Calculated properties

Formula, Symmetry, System, Theory, Remark, Result
reaction Al(iPr-amd)(CH3)2* → Al(iPr-amd)(CH3)* + CH3* on Al/Cu-terminated θ-CuAl2(101), -, "iPr-amd: N,N'-diisopropylacetamidinate", harmonic transition-state theory on RPBE//rev-vdW-DF2, an earlier saddle may be higher; no saddle was found on the path, "log10(k_rev/s⁻¹) at 300 °C, per site at unit coverages 4.9; log10 of the reactive sticking coefficient at 300 °C -17.6"
c-In2O3, -, "substitutional Co impurity at the In site, charge -1, spin 3/2, on the In site with 6 O at a mean 2.19 Å, about C2 symmetry, nucleus: Co with 6 O at 2.09 to 2.24 Å, part of the defect and with the most spin", HSE, "transition-metal guests' couplings missed their lab check; the orbital term is left out, and may be large", A_iso(⁵⁹Co) -164 MHz; axial hyperfine interaction constant b for Co-59 (A∥ = a + 2b) -8.57 MHz
amorphous indium gallium zinc oxide with an atomic ratio of In:Ga:Zn = 2:1:1, -, "O atom (bonded to 2 Ga and 2 Zn; 2.83 Å from the defect) at an O vacancy with one H 2.1 Å away (charge -1; as H on metal; the missing O was bonded to 2 Ga and 1 Zn; the metals nearest to the vacant site are Ga at 1.6 Å, Zn at 1.9 Å, Ga at 1.9 Å, Ga at 2.7 Å and Zn at 3.4 Å)", r²SCAN, "such values missed their lab check; a learned potential made the glass; it may ionize in a larger cell; metals trap two of the electrons, and in HSE06 such forms are almost never as stable as charge +1", NQCC C_Q for ¹⁷O 2.82 MHz; EFG tensor asymmetry 0.39
monoclinic Ga2O3, -, "Fe–Mg complex (Fe_Ga–Mg_Ga), charge -1, spin 5/2, on the Ga site with 6 O at a mean 2.00 Å and the Ga site with 6 O at a mean 2.00 Å, about C1 symmetry, nucleus: O with 3 Ga at 1.85 to 2.09 Å and 1 Fe at 2.07 Å, 2.07 Å from the atom with the most spin", DD-PBE0 on HSE06 geometries, -, "¹⁷O isotropic hyperfine coupling constant -9.87 MHz; axial component of the ¹⁷O hyperfine tensor, (A∥ − A_iso)/2 -2.89 MHz; electric quadrupole interaction constant eQV_zz/h of O-17 -2.82 MHz; ∫(ρ↑ − ρ↓) dV over the atom's Voronoi cell 0.081 electrons"
zinc-blende ZnSe, F-43m, "B on Se's site, charge -1, 2 unpaired electrons, no free-carrier scattering, 1e20 defects/cm³", HSE06 (partly with r²SCAN force constants) + T-matrix and Boltzmann transport, "the same calculation in r2SCAN missed its lab check on dopants that give free carriers; the defect's scattering is probably a little low; leaves out scattering by the defect's spin or reorientation; from a small supercell, whose images affect the defect strongly", "k_L (T = 300 K, boundary scattering length 20 nm) 3.42 W m⁻¹ K⁻¹; k_L (T = 300 K, boundary scattering length 100 nm) 6.36 W m⁻¹ K⁻¹; k_L (T = 300 K, boundary scattering length 1000 nm) 10.4 W m⁻¹ K⁻¹"
Cu(110) (clean surface), -, "ordered monolayer of the amine C8H19N (R-NH2 → RNH2*, R = octyl), Γ = 4.46 molecules nm⁻², 2/cell", r²SCAN+rVV10 on rev-vdW-DF2 geometries, not checked against measurements; a thicker slab binds a little more weakly, SAM formation energy per molecule vs the unfunctionalized surface and gas-phase precursor (negative if exothermic) -1.52 eV
adsorbate-free amorphous InGaZnO4, -, "recoil ejection of Zn from the surface, outward normal impulse on the zinc atom, bound to the surface via 3 oxygen neighbors and recessed 1.55 Å from the highest atom, recoil energy 11.84 eV, one trajectory in a 1.16 nm² cell at 0 K", r²SCAN molecular dynamics, a learned potential made the glass, kinetic energy of Zn along the surface normal at t = 83.82 fs 2.28 eV; kinetic energy of Zn along the surface normal at t = 104.82 fs 1.82 eV; kinetic energy of Zn along the surface normal at t = 128.82 fs 1.54 eV
V_N–H complex near the Si3N4/polar Al0.25Ga0.75N interface, -, "interface 1, a-Si3N4 on the metal face of Al0.25Ga0.75N(0001), 1.2 Å into the Si3N4", HSE, one site in one model; the passivant doesn't stay bonded at the defect; its depth differs with its charge; not checked against measurements, "passivation energy referenced to molecular H2 (negative = exothermic, E_F at mid-gap of Al0.25Ga0.75N) -0.43 eV"
Si22C22O33H66 model of organosilicate glass (SiCOH) with a methyl-to-silicon ratio of 1, -, "one Cl2 molecule, diffusion bottleneck in a single cell, its center 1.09 Å from the closest atom of the guest-free glass, closest contact d(Cl–H) = 2.66 Å", PBE0-D3(BJ) on r²SCAN+rVV10 geometries, "not checked against measurements; the glass is a bond-switching model; for the intact gas, which may also react with the glass; a lower path may be missing", "permeation barrier (highest point on the lowest-barrier path through the glass, relative to the free gas) 1.06 eV; bottleneck energy of the easiest diffusion path through the glass, relative to the most stable site 1.35 eV"
wurtzite GaN, -, "In–Mn complex (In_Ga–Mn_Ga), charge +2, spin 1, about C1 symmetry, nucleus: Ga with 4 N at 1.92 to 2.05 Å, 3.19 Å from the atom with the most spin", HSE, -, ⁶⁹Ga nuclear quadrupole coupling eQV_zz/h 32.5 MHz; asymmetry parameter of the electric-field-gradient (EFG) tensor 0.09; ∫(ρ↑ − ρ↓) dV over the atom's Voronoi cell 0.008 electrons; N_s↑ − N_s↓ in the atom's PAW sphere 0.003 electrons; N_p↑ − N_p↓ in the atom's PAW sphere 0.006 electrons
reaction Ru(cymene)(chd)* → Ru(chd)* + cymene* on Ru(0001) precovered with 5.0 O per nm², -, "1.59 nm² cell, chd: 1,3-cyclohexadiene, cymene: p-cymene", RPBE//rev-vdW-DF2, any barrier to entering the layer is left out; DFT didn't follow the whole path, saddle-point energy with respect to the gaseous reactant 2.52 eV
non-crystalline In-Ga oxide of metal composition In:Ga = 1:2, -, "In atom (bonded to 5 O at 2.04 to 2.34 Å), undefected host, quenched structure no. 7", r²SCAN, "such values missed their lab check, which had only other elements; a learned potential made the glass", QCC C_Q for In-115 -287 MHz; EFG tensor asymmetry 0.45
reactant complex (RC) for the ligand-exchange reaction SnCl2 + SiH(CH3)3 → SnHCl + SiCl(CH3)3 in the gas phase, -, multiplicity = 1, ωB97X-D3(BJ), -, d(Sn–Cl) for the bond broken by the reaction 2.38 Å; Mayer bond order for the tin–chlorine bond that undergoes cleavage in the reaction 0.91; d(Si–H) for the bond broken by the reaction 1.53 Å; Mayer bond order for the silicon–hydrogen bond that undergoes cleavage in the reaction 0.73; r(Sn–H) for the bond made in the reaction 2.25 Å; tin-hydrogen bond order from Mayer analysis for the bond that the reaction forms 0.19
hexagonal Hf, No. 194, Pb substituting for Hf at the I2 intrinsic stacking fault on (0001), r²SCAN, this method missed its lab check, "change in fault energy per 1% of sites, estimated for a dilute random solid solution -33.1 mJ/m²"
an In vacancy with added H near the interface of amorphous HfO2 on amorphous In2O3, -, 3.0 Å into the amorphous In2O3 from interface 1, HISS, one site in one model; a metastable level in HSE06; includes a wider rearrangement of the stack; its depth differs with its charge; the same calculation in HSE06 missed its lab check, +1/0 CTL referenced to the VBM of amorphous In2O3 1.09 eV
amorphous In-Ga-Zn oxide (In:Ga:Zn = 1:3:6), -, "O atom (bonded to 4 Zn; 3.88 Å from the defect) at an O vacancy (charge +2; the missing O was bonded to 1 In, 1 Ga and 2 Zn; nearest metals Ga at 2.2 Å, Zn at 2.2 Å, Zn at 2.3 Å, In at 2.5 Å and Zn at 2.9 Å)", LAK on r²SCAN geometries, such values missed their lab check; a learned potential made the glass, NQCC C_Q for ¹⁷O 1.55 MHz
amorphous In-Ga-Zn oxide (In:Ga:Zn = 2:3:1), -, "O atom (bonded to 2 Ga and 1 Zn at 1.84 to 2.07 Å), defect-free, quenched sample 7", HSE06 on r²SCAN geometries, such values missed their lab check; a learned potential made the glass, NQCC C_Q for ¹⁷O 6.03 MHz
wurtzite AlN, No. 186, "Be–vacancy complex (Be_Al–V_N), total magnetic moment 0 μB for q = +2 and 1 μB for q = +1", HSE, -, ε(2+/+) − E_v 1.59 eV; E_c − ε(2+/+) 4.00 eV
initially bare TiN(100) with 8.4 O_N substitutions per nm², -, "recoil ejection of TiO3 from the surface, TiO3 incl. shared ligands, outward surface-normal kick, 2 Ti-N, 12 O-Ti surface bonds, Ti 0.36 Å below the top atom, 0.71 nm² cell, 0 K", r²SCAN, -, mean titanium-nitrogen bond length to the surface before the kick 2.01 Å; mean oxygen-titanium bond length to the surface before the kick 2.18 Å; mean r(Ti-O) in the group before the kick 2.16 Å; pre-recoil total Bader charge of the fragment -2.67 e; pre-kick Bader charge of the kicked Ti 1.64 e; mean partial charge from Bader analysis on the nitrogen attached to it before momentum transfer -1.81 e
non-crystalline In-Ga oxide of metal composition In:Ga = 1:1, -, "In atom (bonded to 5 O; 3.94 Å from the defect) at an O vacancy holding one H (charge -1; as H on metal; the missing O was bonded to 1 In and 2 Ga; nearest metals Ga at 1.6 Å, Ga at 1.6 Å, In at 2.3 Å, In at 3.4 Å and Ga at 3.6 Å)", r²SCAN, "not checked against measurements; a learned potential made the glass; metals trap two of the electrons, and in HSE06 such forms are almost never as stable as charge +1; without the cell's charged background, about 0.2 eV higher per unit of positive charge; with the core hole its sign may differ", In 1s XPS binding energy shift (initial-state approximation) referenced to the mean of all In sites in the defect-free film 0.29 eV; initial-state In 1s core-level shift (CLS) from the same atom's binding energy in the pristine structure -0.04 eV
Ni(CO)2* dissociation to Ni(CO)* and CO* on the Si-terminated NiSi2(111) surface at a precoverage of 15.6 Ni nm⁻², -, A = 1.15 nm², harmonic transition-state theory on r²SCAN+rVV10//rev-vdW-DF2, the same calculation in rev-vdW-DF2 missed its lab check on clean surfaces' barriers, "base-10 logarithm of the forward reaction rate constant in s⁻¹ at 200 °C 5.3; base-10 logarithm of the forward reaction rate constant in s⁻¹ at 300 °C 6.6; base-10 logarithm of the forward reaction rate constant in s⁻¹ at 400 °C 7.5; log10(k_rev/s⁻¹) at 300 °C, per site at unit coverages 7.6"
freestanding (111)-oriented cubic Fm-3m ZrO2 thin film with a thickness of 5 cation layers, -, surface loading of 2 H2O for every 45 Å² of each face, one-shot HSE06 on r²SCAN+rVV10 orbitals and geometries, "not checked against measurements; the film left that phase as it relaxed, and what it became depends on the search", "surface excess energy per unit area relative to the parent crystal and gaseous H2O at 0 K, averaged over both sides -0.044 J/m^2; E_rel w.r.t. monoclinic P21/c bulk and H2O(g) at 0 K 162.2 meV per cation"
cubic Ga3AlP4, No. 215, "substitutional Bi impurity at the Ga site, ordered compound, μ_i set to the pure elements", r²SCAN with HSE06 band edges, not checked against measurements, defect formation energy at mid-gap 3.07 eV; most stable charge state with the Fermi level at midgap 0.00 e
tetragonal ZrSiO4, No. 141, "Cu at an interstitial site, in the lowest-energy configuration along its migration path", HSE, not checked against measurements, "relaxation volume (charge state +2, electron reservoir at the VBM) 8.4 Å3; relaxation volume (charge state +2, electron reservoir at the CBM) 17.2 Å3"
MoO2I2·(CH3)2NNH2 reactant complex preceding gas-phase protolysis to MoO2(CH3N(CH3)NH)I + HI, -, multiplicity = 1, ωB97X-D3(BJ), -, d(Mo–I) for the bond broken by the reaction 2.68 Å; Mayer bond order for the molybdenum–iodine bond that undergoes cleavage in the reaction 0.98; d(H–N) for the bond broken by the reaction 1.02 Å; Mayer bond order for the hydrogen–nitrogen bond that undergoes cleavage in the reaction 0.97; r(Mo–N) for the bond made in the reaction 2.34 Å; molybdenum-nitrogen bond order from Mayer analysis for the bond that the reaction forms 0.47
free-standing (112) slab of tetragonal (P42/nmc) Hf0.5Zr0.5O2 with 8 cation layers, -, "indices based on a 3.6 × 3.6 × 5.2 Å unit cell, alternating Hf/Zr layers, 1 substitution(s) of 2 Cl for one O per 37 Å² on each side", r²SCAN+rVV10, not checked against measurements; it may have no barrier to the lower form; only metastable, interlayer spacing between cation layers 1 and 2 (numbered from the surface with the higher vacuum level) 1.610 Å; interlayer spacing between cation layers 2 and 3 (numbered from the surface with the higher vacuum level) 1.973 Å; interlayer spacing between cation layers 3 and 4 (numbered from the surface with the higher vacuum level) 1.761 Å; interlayer spacing between cation layers 4 and 5 (numbered from the surface with the higher vacuum level) 1.876 Å; interlayer spacing between cation layers 5 and 6 (numbered from the surface with the higher vacuum level) 1.764 Å; interlayer spacing between cation layers 6 and 7 (numbered from the surface with the higher vacuum level) 1.927 Å
ZnF2(110) slab with one more ZnF2 unit, -, "ligand transfer F* + HCl → Cl* + HF, which hands Cl to the added Zn atom (originally bonded to 5 F), cell area 1.65 nm²", r²SCAN+rVV10, not checked against measurements; the product has a lower form, ΔE_rxn from the most strongly bound state found to the separated products 1.14 eV
amorphous indium gallium zinc oxide with an atomic ratio of In:Ga:Zn = 3:1:2, -, "In atom (bonded to 6 O; 3.77 Å from the defect) at an O vacancy holding one H (charge -1; as H on metal; the missing O was bonded to 1 In and 2 Zn; nearest metals Zn at 1.8 Å, Zn at 2.0 Å, In at 2.1 Å, In at 3.3 Å and Ga at 3.4 Å)", LAK on r²SCAN geometries, "such values missed their lab check, which had only other elements; a learned potential made the glass; it may ionize in a larger cell; metals trap two of the electrons, and in HSE06 such forms are almost never as stable as charge +1", QCC C_Q for In-115 222 MHz
rutile TiO2, No. 136, "O vacancy, total magnetic moment 0 μB for q = +2 and 1 μB for q = +1", HISS, "depends on the cell's size; the host also self-traps holes; from an extrapolated curve; such barriers missed their lab check, and real ones can be far lower", Marcus barrier for valence-band hole capture by the +1 charge state 1.12 eV
the gas-phase dissociative electron attachment e⁻ + Cr(CO)5(OH2) → Cr(CO)5⁻ + H2O, -, -, B2GP-PLYP-D3(BJ)//ωB97X-D3(BJ), not checked against measurements; spin-contaminated, thermochemical threshold at 0 K -0.92 eV
the aqueous cleavage of the Ge-Ge bond of GeH(GeH3)2-GeH3 (a cluster model of germanium) by water (helped by H3PO4), -, "3 further explicit waters, etchant at 1 mol/L, direct path with no adduct", ωB97M-V/SMD//B3LYP-D4, this method missed its lab check, "electronic energy of the pre-reaction complex with respect to the separated reactants -35.9 kJ/mol; ΔE_elec of the intermediate (bond ruptured, new substituent on the central atom) relative to infinitely separated reactants 117.6 kJ/mol; electronic energy of TS2 (H transfer) relative to the separated reactants 123.0 kJ/mol; electronic energy change from the isolated reactants to the product complex -0.7 kJ/mol"
thermal ALD cycle Mo(CO)6 / purge / CH3OH / purge for Mo on Mo(110), -, "doses: 10 Pa for 2 s then 100 Pa for 10 s, with 5 s purges", a mean-field microkinetic model on RPBE//rev-vdW-DF2 (worse than guessing on published processes), "this model missed its lab check; the model has no sink for the precursor's carbon, so any that stays limits growth; saturation is unsure, as dense layers rebuild the surface; unlimited, CVD-like growth from an endless supply of gas, with solid C favoured; not yet steady", net areal density of Mo atoms added per cycle at 400 °C 12000 atoms/nm²